DFT results

* ferroelectric o-phase (Pca21) HfO2 (001) layer between two grounded W (110) contacts, 8 cation planes thick, bcc W strained to fit the film, abrupt single-domain model, polarization counted from cubic fluorite, with 1/2 O added and 1/2 H added for each outermost cation at its top interface, polarized toward the top interface: RPBE on r2SCAN+rVV10 geometries (remark: not checked against measurements) change in electron barrier height at the top interface relative to the stoichiometric interface -0.26 eV
* a shorted capacitor of wurtzite Al0.67Sc0.33N (0001) between Ti-ended TiN(111) electrodes, 8 cation planes thick, ordered alloy with zigzag chains of the rarer cation, rock-salt TiN strained to fit the film, single domain, with 1/3 O added for each outermost cation at its top interface, polarized toward the top interface: r2SCAN+rVV10 (remark: not checked against measurements; the electrode is strained by up to 5.6%) change in electron barrier height at the top interface relative to the stoichiometric interface -0.20 eV